[HSE] rock-salt RbH (Fm-3m), Sr on Rb's site: E(0/1+) - E_VBM = 3.77 eV, E_CBM - E(0/1+) = 0.13 eV
[r2SCAN with HSE06 band edges] kesterite Cu2ZnSnSe4 (I-4), Sb on Sn's site: E(0/1+) - E_VBM = 0.49 eV, E_CBM - E(0/1+) = 0.28 eV